{"formula": "PbHgSrBa", "sg": "F-43m, no. 216", "xc": "HSE06 hybrid DFT", "calculated lowest direct bandgap [eV]": 0.667}